Simulation summary

| Compound | Space group | System | Functional | Result | measured |
|---|---|---|---|---|---|
| ordered GaAs₀.₂Sb₀.₈ | Cm | - | M08-HX | theoretical smallest direct gap 3.143 eV | GaAs0.2Sb0.8 (alloy, F-43m): band gap 0.68 eV (polycrystal, 300 K, optical) |
| CsRb3Sr2Ca2As4 | Fmm2 | at 1.5 GPa | optB88-vdW | volume 36 Å³/atom | - |
| ScInAl₂N₄ | P4̄m2 | (100) plane strained biaxially by -1.2% | PET-MAD-S 1.6 (machine-learned potential) | volume 12 Å³/atom | - |
| WPd₃ | I4/mmm | under uniaxial strain of +1% in the [110] direction | r²SCAN | density of states within about 0.2 eV of the Fermi level 0.628 states/eV per atom; mean Fermi velocity 4.129 10⁵ m/s; energy relative to the unstrained cell 1.317 meV/atom; uniaxial stress, positive in tension 2.742 GPa | - |